Simulation summary

r2SCAN gives tetragonal Sr₂CuInO₃S (space group #129) an energy of formation of -2.06 eV/atom.
LDA gives monoclinic Ta₄Ni₅Ir₃ (space group #12) an energy of formation of -0.34 eV/atom.